| crystal | symmetry | system | method | remark | result |
|---|---|---|---|---|---|
| Mg6NiPtPd4 | I4/mmm | - | PBEsol+DMFT | - | max. long-lived d moment (PM state) 0.072 μB; maximum instantaneous local moment of a d shell 0.874 μB; mass enhancement m*/m 1.085 |
| CdPdAu6 | I4/mmm | at 2 GPa | rVV10 | doubtful | mean density of states in a window of roughly ±0.2 eV centred on EF 0.326 states/eV per atom |
| Mg4SiGeO8 | #216 | - | LDA | - | electron band mass 0.37 mₑ |
| Zr5Ta | #189 | - | PBEsol | - | formation energy per atom 0.09 eV/atom |
| MgInGa4S8 | F-43m | - | PBEsol | - | mean atomic volume 19.8 Å³ per atom |
| Sr3YAl8 | P3m1 | - | OFR2 | - | mean density of states in a window of roughly ±0.4 eV centred on EF 0.538 states/eV per atom |
| Rb2CrF5 | P4/mmm | - | HSE06 | - | net magnetic moment μ 0.00 μB per atom |
| InGa3As2Sb2 | Amm2 | at 6 GPa | optB88-vdW | - | mean atomic volume 25.6 Å³ per atom |
| NiSe | #131 | - | PET-MAD-S 1.6 (machine-learned potential) | - | highest Gamma-point phonon wavenumber of the calculated cell 322.8 cm⁻¹ |
| Na2LaBiTe3S | #6 | - | LDA | - | formation energy per atom -1.04 eV/atom |
| Sb4Te4SeS | #10 | - | HSE06+D3(BJ) | - | calculated direct band gap 0.145 eV |
| Cs2SbOCl5 | I4mm | - | PBEsol | - | mean atomic volume 29.4 Å³ per atom |